With RPBE//r2SCAN+rVV10, we obtain for the reaction C8H17S* + H2O → OctSH + OH* at a full inhibitor layer of 1-octanethiol (bound by OctSH → C8H17S* + ½ H2; 6.1 per nm²) on clean W(110) (cell footprint 1.48 nm²) (remark: r2SCAN+rVV10 missed its lab check on layers' densities and losses) a reaction energy with the products still adsorbed, referenced to the separated reactants of 1.72 eV, an overall reaction energy, separated reactants to separated products of -0.83 eV, a ΔE, separated reactants → separated products, annealed surface of -1.28 eV and a gaseous product desorption energy of -2.55 eV. Calculations on tricarbonyl(trimethylenemethane)ruthenium adsorbed on a full inhibitor layer of 1,3-diisopropylimidazol-2-ylidene (bound by IiPr → C9H15N2* + ½ H2; 1.7 per nm²) on pristine (100) surface of TiN (cell footprint 1.78 nm²) with transition-state theory on optB88-vdW//r2SCAN+rVV10 (remark: not checked against measurements; its electronic state is in doubt; with estimated vibrations) yield an Arrhenius desorption activation energy of the intact molecule at 250 °C of 0.99 eV, a log10 k_des (k_des in s⁻¹) for desorption of the intact molecule at 150 °C of 7.6, a log10 k_des (k_des in s⁻¹) for desorption of the intact molecule at 250 °C of 9.8 and a log10 k_des (k_des in s⁻¹) for desorption of the intact molecule at 350 °C of 11.4. With HSE06-D3(BJ)//r2SCAN+rVV10, we obtain for the reaction O-H* + Ru(EtCp)2 → O-Ru(EtCp)* + EtCpH (Ru(EtCp)2 = bis(ethylcyclopentadienyl)ruthenium) on aminated m-HfO2(001) (3.8 μ-NH2 and 3.8 μ-OH per nm²) (cell footprint 1.06 nm²) (remark: r2SCAN+rVV10 missed its lab check on barriers; a higher saddle may lie on the way; crowded by its periodic images; the slab has a lower form) an activation barrier from the adsorbed state of 2.56 eV and an E_TS − E(separated reactants) of 1.36 eV. With HSE06-D3(BJ)//r2SCAN+rVV10, we obtain for the reaction MoOCl4 → MoOCl4(Cl)* (in which the surface's Si-Cl bond parts, with what it took from the surface in brackets) on α-cristobalite SiO2(101) at a coverage of 4.9 Cl nm⁻² (cell footprint 1.63 nm²) (remark: not checked against measurements) a reaction energy with the products still adsorbed, referenced to the separated reactants of -0.11 eV. Calculations on the reaction [C2H5O]* + HfCl4 → Cl* + [C2H5O]HfCl3 at a full inhibitor layer of ethanol (bound by EtOH → C2H5O* + ½ H2; 5.7 per nm²) on bare Ru(0001) (1.57 nm² cell, gas at 10 Pa) with transition-state theory on r2SCAN+rVV10 (remark: not checked against measurements; a lower path may exist; from a constrained structure, not a true saddle; the top may be a constrained point on the way into the layer; with estimated vibrations) yield a log10[k(250 °C)/s⁻¹] for the adsorbed precursor state reacting of 9.7. With transition-state theory on r2SCAN+rVV10, we obtain for the reaction Ru(EtCp)2 → Ru(EtCp)* + EtCp* (Ru(EtCp)2 = bis(ethylcyclopentadienyl)ruthenium) at a full inhibitor layer of 1,3-diisopropylimidazol-2-ylidene (bound by IiPr → IiPr*; 1.3 per nm²), less one molecule per cell, on clean Cu(111) (cell footprint 1.48 nm², gas pressure set to 10 Pa) (remark: not checked against measurements; with estimated vibrations) an Arrhenius parameter E_a for the rate constant from the adsorbed state at 250 °C of 2.00 eV, a log10 of the frequency factor for reaction of the adsorbed molecule in s⁻¹ at 250 °C of 13.9, a log10[k(250 °C)/s⁻¹] for the adsorbed precursor state reacting of -5.4, a log10 of the reverse rate constant in s⁻¹ at 250 °C of -3.3 and a log10 of the reactive sticking coefficient at 250 °C of -13.0.